Computed values

We ran DD-PBE0 on HSE06 geometries on Cl on C's site next to Ti on Si's site in 4H-SiC in P63mc (4H polytype, charge +1, spin 1, on the quasi-cubic site of C and the quasi-cubic site of Si, about Cs symmetry) (remark: the ground state is unsure) and found that its spin population summed over all C atoms is 0.37 electrons, its spin population summed over all Cl atoms is 0.05 electrons, its spin population summed over all Si atoms is 0.85 electrons and its spin population summed over all Ti atoms is 0.72 electrons.
We ran r2SCAN on HSE06 geometries on the S_C-S_C associate in diamond (carbon) (+1 charge state, S = 1/2, approximate C2h symmetry) and found that its spin population summed over all C atoms is 0.58 electrons and its spin population summed over all S atoms is 0.41 electrons.
We ran DD-PBE0 on HSE06 geometries on the C_O-Y_Zr associate in monoclinic zirconia (q = +2, S = 1/2, 3-fold coordinated O site with a mean Zr–O distance of 2.09 Å, approximate C1 symmetry) and found that its spin population summed over all C atoms is 0.51 electrons, its spin population summed over all O atoms is 0.29 electrons, its spin population summed over all Y atoms is 0.00 electrons and its spin population summed over all Zr atoms is 0.20 electrons.